* La2AsS (space group P4/mmm, no. 123): PET-OMAD-S (machine-learned potential) volume per atom 26.9 Å3/atom
* BeZn4SeTe4 (space group Imm2, no. 44): r²SCAN computed bandgap energy 1.90 eV
* Mo3Rh2Pt (space group P4/mmm): OFR2 volume per atom 14.6 Å3/atom
* MgCd3S2Se2 (space group Fmm2): GGA-PBEsol (remark: without LO-TO splitting) highest Γ-point phonon frequency 325 cm-1
* AgHg2AlS4 (space group I-42m, no. 121): WC effective mass of electrons 0.11 m_e
* Mg2CdSe2Te (space group Cmc21, no. 36), -3% strain applied along the [100] axis: r²SCAN distance from magnesium to the furthest atom in its first coordination sphere 2.775 Å, mean lateral strain ε_lat 0.982 %
* SrIrGe2 (space group R-3m): MACE-MPA-0 (machine-learned potential) (remark: without LO-TO splitting) highest Γ-point phonon frequency 170 cm-1
* Nb2PtNi (space group P4/mmm): optB88-vdW ΔE_f -0.43 eV per atom
* Ca4Au2BiP (space group P2/m, no. 10): PET-OMat-S (machine-learned potential) volume per atom 25.4 Å3/atom
* ordered MgBiS2I0.5Br0.5 (space group Cm, no. 8): r²SCAN effective mass of electrons 0.42 m_e
* AlSbSiS (space group P3m1, no. 156): rev-vdW-DF2 (remark: doubtful) reciprocal of the direction-averaged inverse hole effective mass 0.214 m_e
* Ta3Mn3Ir3Al2Tl (space group Imm2), -0.75% biaxial strain in the (001) plane: optB88-vdW (remark: doubtful: the gap is so narrow that the bands may be crossed or inverted) computed minimum direct band gap 0.212 eV